Simulation summary

## Zr₃NbCN₃ [Amm2]
DFT-r2SCAN results
formation enthalpy: -1.57 eV atom⁻¹

## Mn₂RuSi [F4̄3m]
OFR2 results
remark: doubtful
formation enthalpy: -0.41 eV atom⁻¹

## TiRuAl2 [Fm-3m]
RPA@PBEsol results
remark: doubtful: it includes the strain energy of another functional's geometry
formation enthalpy: -0.45 eV atom⁻¹

## PbZn₄Te₂Se₃ [Cm]
DFT-HSE06 results
formation enthalpy: -0.64 eV atom⁻¹